Computed values

PBEsol ΔSCF on r2SCAN+rVV10 geometries run on dried amorphous SiO2, with strained, exposed Si and 1.4 free OH per nm², surface O atom (bonded to 2 Si, and to Ru of the adsorbate; 1.8 Å below the adsorbate-free surface's top heavy atom) beside intact adsorbed RuO4, coverage 0.69 per nm² (remark: its lab check passed, but had no case like this; one small patch, and a learned potential made the glass; the surface is metastable, as it has a lower form) finished: O 1s XPS binding energy referred to the vacuum level of the surface before adsorption and calibrated to a single measured peak = 537.54 eV, O 1s BE shift from the substrate signal = -0.64 eV
HSE06 ΔSCF on r2SCAN+rVV10 geometries run on amorphous HfO2 surface with OH at an areal density of 6.7 nm⁻², surface O atom (bonded to 2 H and Hf; donating an H bond to Cl, donating an H bond to O; 1.1 Å below the adsorbate-free surface's top heavy atom) beside intact adsorbed MoOCl4, coverage 0.84 × 10¹⁴ cm⁻² (remark: its lab check passed, but had no case like this; one small patch, and a learned potential made the glass; at best metastable, as a reacted form is lower; a bond of the surface opens) finished: O 1s XPS binding energy referred to the vacuum level of the surface before adsorption and calibrated to a single measured peak = 537.51 eV, O 1s BE shift from the substrate signal = 3.16 eV